{"compound": "H-terminated diamond(111), one H per top-layer C atom", "system": "etch step (*C)3CH + H2O(g) + H2O(g) → (*C)3C(OH) + H2(g) + H2O(g) (H2O replacing H, with a second H2O as the proton's relay), 0.88 nm² cell", "method": "HSE06-D3(BJ)//r2SCAN+rVV10", "remark": "its k-points omit Γ, so the gap may be too wide", "calculated gap between the highest occupied and lowest unoccupied levels of the thin slab before reaction, including surface states [eV]": 3.79, "highest occupied level of the slab relative to the vacuum level before reaction [eV]": -4.41, "slab LUMO energy vs. vacuum before the reaction step [eV]": -0.63, "calculated thin-slab E_gap incl. surface states after reaction and desorption of any volatile product [eV]": 3.82, "E_HOMO of the reacted slab (E_vac = 0, any gas product removed) [eV]": -4.56, "E_LUMO of the reacted slab (E_vac = 0, any gas product removed) [eV]": -0.74}
{"compound": "hydroxylated α-Al2O3(0001), with 15.3 bridging OH per nm²", "system": "reaction O-H* + SiMe(OMe)3 → O-SiMe(OMe)2* + MeOH (first ligand exchange), 1.37 nm² cell", "method": "HSE06-D3(BJ)//r2SCAN+rVV10", "calculated gap between the highest occupied and lowest unoccupied levels of the unreacted thin slab (surface states included) [eV]": 5.60, "highest occupied level of the slab relative to the vacuum level before the reaction [eV]": -6.36, "energy of the slab's lowest unoccupied state relative to the vacuum level before reaction [eV]": -0.76, "calculated energy gap of the reacted thin slab including surface states once any gaseous product has left [eV]": 5.51, "post-reaction HOMO level of the slab relative to E_vac (any gaseous by-product removed) [eV]": -6.17, "post-reaction slab LUMO (vs. vacuum, any volatile product removed) [eV]": -0.65}
{"compound": "Ge(111), with one H on each top Ge atom", "system": "etch step Br2(g) → Br (on a further Ge) + Br (on a further Ge), with the surface's Ge-Ge and Ge-Ge parted, and Ge-H formed (the first reaction of Br2 near the Ge-Ge back bond of (*Ge)GeBr3), 1.25 nm² cell", "method": "r2SCAN+rVV10", "remark": "its k-points omit Γ, so the gap may be too wide", "calculated gap between the highest occupied and lowest unoccupied levels of the thin slab before reaction, including surface states [eV]": 1.49, "calculated thin-slab bandgap (transition state, surface states included) [eV]": 0.62, "calculated electronic gap of the thin slab model with surface-bound products, counting surface states [eV]": 1.05}
{"compound": "bare monoclinic HfO2(-111)", "system": "reaction AlMe2* → AlMe* + Me* (further dissociation; following AlMe3 → AlMe2* + Me*; the grafted Al is bonded to two O of the surface), 1.31 nm² cell", "method": "r2SCAN+rVV10", "calculated gap between the highest occupied and lowest unoccupied levels of the unreacted thin slab (surface states included) [eV]": 3.20, "calculated electronic gap of the thin slab model with its surface states in the TS structure [eV]": 3.33, "calculated E_gap (thin slab, incl. surface states, products adsorbed) [eV]": 3.34}
{"compound": "β-Si3N4(10-10) surface with 4.5 NH2 groups and 4.5 NH groups per nm²", "system": "etch step (*N)3SiF + HF(g) + NH3(g) → (*N)2SiF2 + *NH + NH3(g) (HF breaking the Si-N back bond, with NH3 as the proton's relay), 1.32 nm² cell", "method": "r2SCAN+rVV10", "calculated gap between the highest occupied and lowest unoccupied levels of the thin slab before reaction, including surface states [eV]": 4.27, "calculated thin-slab E_gap incl. surface states after reaction and desorption of any volatile product [eV]": 4.17}
{"compound": "clean Si(001)-2×1, strained by +1.5% in its plane", "system": "neutral P atom on Si's site, 2.44 nm² cell", "method": "r2SCAN+rVV10", "remark": "its k-points omit Γ, so the gap may be too wide; the reference's carrier lies at the surface, so it depends on that one's depth", "calculated E_g of the slab (surface states included), P in the sixth atomic layer [eV]": 0.13, "calculated gap of the thin slab with its surface states (with P in the ninth atomic layer) [eV]": 0.13}
{"compound": "bare anatase TiO2(101)", "system": "reaction TiCl4 → TiCl3* + Cl* (dissociative adsorption), 1.16 nm² cell", "method": "HSE06-D3(BJ)//r2SCAN+rVV10", "calculated gap between the highest occupied and lowest unoccupied levels of the unreacted thin slab (surface states included) [eV]": 4.04, "highest occupied level of the slab relative to the vacuum level before the reaction [eV]": -8.58, "energy of the slab's lowest unoccupied state relative to the vacuum level before reaction [eV]": -4.54, "calculated electronic gap of the thin slab model with its surface states in the TS structure [eV]": 3.55, "calculated E_gap (thin slab, incl. surface states, products adsorbed) [eV]": 3.49}
{"compound": "Si(110) surface with each topmost Si atom bonded to one H atom", "system": "etch step F(g) → F (on the site's neighbour Si), with the surface's Si-Si (the named bond) parted (the first reaction of F• near the Si-Si chain bond of (*Si)(*SiH)SiF2; once the site has reacted with 1 HF), 1.25 nm² cell", "method": "HSE06-D3(BJ)//r2SCAN+rVV10", "remark": "its k-points omit Γ, so the gap may be too wide", "calculated gap between the highest occupied and lowest unoccupied levels of the thin slab before reaction, including surface states [eV]": 2.49, "highest occupied level of the slab relative to the vacuum level before reaction [eV]": -5.75, "slab LUMO energy vs. vacuum before the reaction step [eV]": -3.26, "calculated electronic gap of the thin slab model with surface-bound products, counting surface states [eV]": 1.29}
{"compound": "hydroxylated α-cristobalite SiO2(101) (single silanols, 4.9 OH/nm²)", "system": "reaction O-W(NtBu)2(NMe2)* + NH3 → O-W(NtBu)2(NH2)* + HNMe2 (co-reactant's ligand exchange; following O-H* + W(NtBu)2(NMe2)2 → O-W(NtBu)2(NMe2)* + HNMe2; the grafted W is bonded to one O of the surface), 1.63 nm² cell", "method": "HSE06-D3(BJ)//r2SCAN+rVV10", "calculated gap between the highest occupied and lowest unoccupied levels of the unreacted thin slab (surface states included) [eV]": 5.08, "highest occupied level of the slab relative to the vacuum level before the reaction [eV]": -6.15, "energy of the slab's lowest unoccupied state relative to the vacuum level before reaction [eV]": -1.07, "calculated energy gap of the reacted thin slab including surface states once any gaseous product has left [eV]": 5.17, "post-reaction HOMO level of the slab relative to E_vac (any gaseous by-product removed) [eV]": -6.54, "post-reaction slab LUMO (vs. vacuum, any volatile product removed) [eV]": -1.37}
{"compound": "(NH2 + H)/GaN(10-10) (1 NH2 per top Ga site, 1 H per top N site)", "system": "etch step *NH + HF(g) → F (held as an anion, near the surface but with no covalent bond to it) + *NH-H (HF splitting its H-F bond), 0.99 nm² cell", "method": "HSE06-D3(BJ)//r2SCAN+rVV10", "calculated gap between the highest occupied and lowest unoccupied levels of the thin slab before reaction, including surface states [eV]": 3.57, "highest occupied level of the slab relative to the vacuum level before reaction [eV]": -5.74, "slab LUMO energy vs. vacuum before the reaction step [eV]": -2.17}
{"compound": "otherwise clean Si(001)-2×1, with its top layer of Ge", "system": "reaction C3H7* → H* + C3H6(g) (β-hydride elimination; the group's β H atom goes to a surface Ge atom that is two bonds from its site) at the two atoms of one dimer (Ge-C3H7 and Ge-H), 2.36 nm² cell", "method": "HSE06-D3(BJ)//r2SCAN+rVV10", "remark": "a state with two lone dangling bonds may have a lower, spin-polarized form; its k-points omit Γ, so the gap may be too wide", "calculated energy gap of the reacted thin slab including surface states once any gaseous product has left [eV]": 1.15, "post-reaction HOMO level of the slab relative to E_vac (any gaseous by-product removed) [eV]": -5.34, "post-reaction slab LUMO (vs. vacuum, any volatile product removed) [eV]": -4.19}
{"compound": "beta-Ga2O3(010) bearing 2.9 terminal F/nm² and 8.7 bridging F/nm² after fluorination", "system": "etch step *GaF3 + *O + HF(g) + H2O(g) → *GaF3-F + *O-H + H2O(g) (HF splitting its H-F bond over GaF3 and O, with H2O as the proton's relay), 1.37 nm² cell", "method": "HSE06-D3(BJ)//r2SCAN+rVV10", "remark": "the surface is metastable, as it has a lower form", "calculated gap between the highest occupied and lowest unoccupied levels of the thin slab before reaction, including surface states [eV]": 4.51, "highest occupied level of the slab relative to the vacuum level before reaction [eV]": -9.86, "slab LUMO energy vs. vacuum before the reaction step [eV]": -5.35, "calculated thin-slab E_gap incl. surface states after reaction and desorption of any volatile product [eV]": 4.57, "E_HOMO of the reacted slab (E_vac = 0, any gas product removed) [eV]": -10.35, "E_LUMO of the reacted slab (E_vac = 0, any gas product removed) [eV]": -5.79}
{"compound": "Al-adatom (2 × 2) structure of the clean AlN(0001) surface", "system": "reaction AsH3(g) → AsH2* + H* (dissociative adsorption; AsH2 goes to the Al rest atom and H to the Al adatom) at an adatom and the nearest rest atom (bare Al and bare Al), 1.00 nm² cell", "method": "HSE06-D3(BJ)//r2SCAN+rVV10", "remark": "its k-points omit Γ, so the gap may be too wide", "calculated gap between the highest occupied and lowest unoccupied levels of the unreacted thin slab (surface states included) [eV]": 1.88, "highest occupied level of the slab relative to the vacuum level before the reaction [eV]": -4.66, "energy of the slab's lowest unoccupied state relative to the vacuum level before reaction [eV]": -2.78, "calculated electronic gap of the thin slab model with its surface states in the TS structure [eV]": 1.71}
{"compound": "amorphous Si2N2O with surface concentrations [NH2] = 1.7 nm⁻², [OH] = 3.4 nm⁻² and [NH] = 3.4 nm⁻²", "system": "etch step (*N)(*O)2Si(NH2) + HCl(g) → (*O)2SiCl(NH2) + *NH (HCl breaking the Si-N back bond), at the Si that starts bonded to O at 1.63, O at 1.64, N at 1.71 and N at 1.72 Å, whose 1.72 Å bond breaks, 1.18 nm² cell", "method": "HSE06-D3(BJ)//r2SCAN+rVV10", "remark": "its edge-sharing tetrahedra may be unusually reactive; one patch of a glass that a learned potential made; one site of one small amorphous model; the surface is metastable, as it has a lower form", "calculated electronic gap of the thin slab model with surface-bound products, counting surface states [eV]": 5.22}
{"compound": "hydroxylated monoclinic ZrO2(-111), with 4.5 bridging OH per nm²", "system": "reaction O-Zr(OtBu)3* + H2O → O-Zr(OH)(OtBu)2* + tBuOH (co-reactant's ligand exchange; following O-H* + Zr(OtBu)4 → O-Zr(OtBu)3* + tBuOH; the grafted Zr is bonded to two O of the surface), 1.33 nm² cell", "method": "HSE06-D3(BJ)//r2SCAN+rVV10", "calculated gap between the highest occupied and lowest unoccupied levels of the unreacted thin slab (surface states included) [eV]": 5.48, "highest occupied level of the slab relative to the vacuum level before the reaction [eV]": -6.69, "energy of the slab's lowest unoccupied state relative to the vacuum level before reaction [eV]": -1.22, "calculated electronic gap of the thin slab model with its surface states in the TS structure [eV]": 5.44, "calculated energy gap of the reacted thin slab including surface states once any gaseous product has left [eV]": 5.50, "post-reaction HOMO level of the slab relative to E_vac (any gaseous by-product removed) [eV]": -6.73}
{"compound": "clean (110) face of SnO2 in the tetragonal rutile structure", "system": "etch step *SnBr + HBr(g) → *SnBr-Br + H (on 1 O) (HBr splitting its H-Br bond; once the site has reacted with 1 HBr), 1.29 nm² cell", "method": "HSE06-D3(BJ)//r2SCAN+rVV10", "remark": "sensitive to the slab's thickness; the saddle covers only a later part of the step", "calculated thin-slab bandgap (transition state, surface states included) [eV]": 1.70}